First-principles data

According to r2SCAN+rVV10 on rescaled rev-vdW-DF2 geometries, inward diffusion of F at the Pd(111) surface (1.7 F atoms/nm², from its most stable site on the surface to that 2.15 to 4.3 Å deep) (remark: not checked against measurements; the saddle leads to a state with a displaced host atom) has an overall barrier (without zero-point energy) of 3.80 eV.

At the r2SCAN level, Cl at an interstitial site in niobium (Nb) in Im-3m (most stable site, Cl next to 6 Nb) shows a Bader charge of Cl of -1.22 e and a Bader volume of Cl of 14.8 Å³.

According to HSE06, a Pt substitutional on As in alpha-arsenic telluride (on the 4i site with 6 Te neighbours at a mean 2.87 Å) (remark: this charge state isn't settled) has a distance from the Pt atom to its nearest neighbour, Te (charge +1) of 2.64 Å, a displacement of the Pt atom from the lattice site (charge +1) of 0.16 Å, a distance from the Pt atom to its nearest neighbour, Te (charge -1) of 2.59 Å and a displacement of the Pt atom from the lattice site (charge -1) of 0.18 Å.

According to one-shot HSE06 on r2SCAN+rVV10 orbitals and geometries, a freestanding (001)-oriented ZrO2 thin film 3 cation layers thick, cut from the ferroelectric orthorhombic Pca2_1 phase (polar axis c, bare) (remark: this method missed its lab check; it may have no barrier to the lower form; only metastable; the k-mesh can miss a band edge) has an ionisation energy (from the bulk band edge, polarization's positive face) of 7.04 eV and an ionisation energy (from the bulk band edge, polarization's negative face) of 9.29 eV.